Computed values

| formula | case | theory | remark | result |
|---|---|---|---|---|
| amorphous In-Ga-Zn-O (In:Ga:Zn = 1:2:1) | O atom (bonded to 3 In and 1 Ga; 3.45 Å from the defect) at interstitial H (charge +1; as a hydroxyl; nearest metals Zn at 2.4 Å, Ga at 2.4 Å, In at 2.4 Å, Ga at 2.8 Å and In at 2.8 Å) | r²SCAN | such values missed their lab check; a learned potential made the glass | quadrupole coupling C_Q of ¹⁷O 1.43 MHz; field-gradient asymmetry η 0.55 |
| amorphous Ga-Zn-O with Ga:Zn = 1:1 | O atom (neighbours Ga at 1.86 Å (which has 4 O), Ga at 1.94 Å (3 O), Zn at 1.94 Å (4 O); 3.08 Å from the defect) at an O vacancy (charge 0; the missing O was bonded to 1 Ga and 2 Zn; nearest metals Ga at 1.4 Å, Zn at 1.6 Å, Zn at 2.2 Å, Ga at 3.1 Å and Ga at 3.5 Å) | r²SCAN | such values missed their lab check; a learned potential made the glass | quadrupole coupling C_Q of ¹⁷O 3.94 MHz; field-gradient asymmetry η 0.72 |
| amorphous In-Ga-Zn-O (In:Ga:Zn = 1:1:2) | O atom (bonded to 4 Zn at 1.95 to 2.14 Å), non-defective cell, melt-quench realization 2 | r2SCAN with semicore states | such values missed their lab check; a learned potential made the glass | quadrupole coupling C_Q of ¹⁷O 3.23 MHz |
| amorphous In-Ga-O with In:Ga = 1:2 | O atom (bonded to 1 In and 2 Ga; 3.27 Å from the defect) at interstitial H (charge -1; as H on metal; nearest metals Ga at 1.5 Å, Ga at 2.2 Å, Ga at 2.8 Å, Ga at 3.1 Å and Ga at 3.7 Å) | r²SCAN | such values missed their lab check; a learned potential made the glass; usually not the lowest form at this charge; includes a lasting rearrangement of the glass | quadrupole coupling C_Q of ¹⁷O -5.57 MHz; field-gradient asymmetry η 0.73 |
| amorphous In-Ga-Zn-O (In:Ga:Zn = 1:3:6) | O atom (bonded to 1 Ga and 2 Zn at 1.83 to 1.95 Å), non-defective cell, melt-quench realization 2 | LAK on r2SCAN geometries | such values missed their lab check; a learned potential made the glass; the sign means little, as η is near 1 | quadrupole coupling C_Q of ¹⁷O -3.82 MHz |
| InGaZnO4 with an amorphous structure | O atom (bonded to 3 In; 3.42 Å from the defect) at an O vacancy holding one H (charge +1; as H on metal; the missing O was bonded to 3 In and 1 Zn; nearest metals Zn at 1.8 Å, In at 2.1 Å, In at 2.4 Å, In at 2.5 Å and Ga at 3.6 Å) | r²SCAN | such values missed their lab check; a learned potential made the glass | quadrupole coupling C_Q of ¹⁷O 4.73 MHz; field-gradient asymmetry η 0.54 |
| amorphous In-Zn-O with In:Zn = 1:3 | O atom (bonded to 3 In and 1 Zn; 2.96 Å from the defect) at an O vacancy holding one H (charge +1; as H on metal; the missing O was bonded to 2 In and 2 Zn; nearest metals In at 2.1 Å, Zn at 2.2 Å, In at 2.5 Å, Zn at 2.7 Å and Zn at 2.7 Å) | LAK on r2SCAN geometries | such values missed their lab check; a learned potential made the glass | quadrupole coupling C_Q of ¹⁷O 2.40 MHz |
| amorphous In-Ga-Zn-O (In:Ga:Zn = 3:2:1) | O atom (bonded to 2 Ga and 1 Zn; 2.49 Å from the defect) at an O vacancy (charge 0; the missing O was bonded to 3 In and 1 Ga; nearest metals In at 1.4 Å, Ga at 2.1 Å, In at 2.3 Å, In at 2.6 Å and Zn at 3.3 Å) | LAK on r2SCAN geometries | such values missed their lab check; a learned potential made the glass; it may ionize in a larger cell | quadrupole coupling C_Q of ¹⁷O -3.90 MHz |
| amorphous In-Ga-Zn-O (In:Ga:Zn = 5:1:3) | O atom (bonded to 2 In and 1 Ga; 3.41 Å from the defect) at interstitial H (charge +1; as a hydroxyl; nearest metals Zn at 2.2 Å, Ga at 2.4 Å, In at 2.5 Å, In at 2.8 Å and In at 2.9 Å) | HSE06 on r2SCAN geometries | such values missed their lab check; a learned potential made the glass | quadrupole coupling C_Q of ¹⁷O 5.12 MHz |
| amorphous In-Ga-Zn-O (In:Ga:Zn = 1:1:4) | O atom (bonded to 1 Ga and 3 Zn at 1.85 to 2.10 Å) (the higher in coupling of 2 such), non-defective cell, melt-quench realization 1 | r²SCAN | such values missed their lab check; a learned potential made the glass | quadrupole coupling C_Q of ¹⁷O 2.33 MHz; field-gradient asymmetry η 0.56 |
| Ga2O3 with an amorphous structure | O atom (bonded to 4 Ga; 2.79 Å from the defect) at an O vacancy holding two H (charge 0; as two H on metals; the missing O was bonded to 3 Ga; nearest metals Ga at 1.6 Å, Ga at 1.8 Å, Ga at 2.7 Å, Ga at 2.8 Å and Ga at 3.4 Å) | HSE06 on r2SCAN geometries | such values missed their lab check; a learned potential made the glass | quadrupole coupling C_Q of ¹⁷O 2.49 MHz |
| amorphous In-Ga-Zn oxide (In:Ga:Zn = 1:3:2) | O atom (bonded to 1 In and 3 Zn at 2.01 to 2.12 Å), defect-free, quenched sample 4 | r2SCAN with semicore states | such values missed their lab check; a learned potential made the glass | quadrupole coupling C_Q of ¹⁷O -3.14 MHz |